Simulation summary

Zn5SSe2Te2 [I-4m2]
functional: optPBE-vdW
remark: doubtful: it includes the strain energy of another functional's geometry
formation energy: -0.63 eV per atom

Mg2GaAlIn2O8 [Cm]
functional: DFT (r2SCAN)
formation energy: -2.44 eV per atom

Sc2Te3 [Immm]
functional: BEEF-vdW
remark: doubtful: it includes the strain energy of another functional's geometry
formation energy: -1.17 eV per atom

Bi3Ca3As2PS3 [Cm]
functional: DFT (PBEsol)
formation energy: -0.95 eV per atom

Y2Pt6P [R-3m]
functional: hybrid DFT (HSE06)
remark: doubtful: it includes the strain energy of another functional's geometry
formation energy: -1.20 eV per atom

LuSbI6 [C2], two-dimensional (2D) nanosheet, 1L
functional: MACE-MPA-0+D3(BJ) (machine-learned potential)
formation energy: -1.15 eV per atom

ZrS2Br2 [C2/m], two-dimensional (2D) nanosheet, 1L
functional: DFT (LDA)
remark: doubtful: it includes the strain energy of another functional's geometry
formation energy: -1.53 eV per atom

TaS2H [R3m]
functional: MACE-MPA-0+D3(BJ) (machine-learned potential)
formation energy: -1.00 eV per atom